DFT results

## Hf2TiC3 in Cmmm
PBE results
calculated band gap: 0.0 eV

## orthorhombic AlGaP₂(001) slab in Pmmn, 14.4 Å thick
RPBE results
remark: doubtful: it includes the strain energy of another functional's geometry
surface energy: 0.3 J/m2

## Co, film, in (111) orientation,, approx. thickness 8 Å, Pd instead of the outermost Co
PBE results
density of states within about 0.2 eV of the Fermi level: 0.920 states/eV per atom
spin polarisation near the Fermi level: -55.88 %
largest spin moment on one atom: 1.765 μB

## tetragonal Tl₂CrMnCl₆ in P4/mmm, substitutional O on the Cl site (next to 2 Cr), O doping level: 8.33%
PBEsol results
density of states within about 0.4 eV of the Fermi level: 0.233 states/eV per atom
spin polarisation near the Fermi level: 95.00 %
net spin moment of the cell: 17 μB
largest spin moment on one atom: 4.284 μB

## NiCO3 in R-3c, Li substituting for Ni, 1 in 8
PBE results
calculated gap between filled and empty levels: 0.000 eV

## trigonal In₅AlP₅As in P3m1, substitutional Ga on the Al site, on 1 of 4 sublattice sites
PBEsol results
substitution energy: 0.4 eV

## wolframite InTaO₄(010) slab in P2/c, 11.6 Å thick
PBEsol results
ionization energy: 7.0 eV

## monoclinic In₃Se₂S in Cm, freestanding sheet, 1L
PBE+D3(BJ) results
remark: doubtful
hole mass (harmonic mean over directions): 4.103 m_e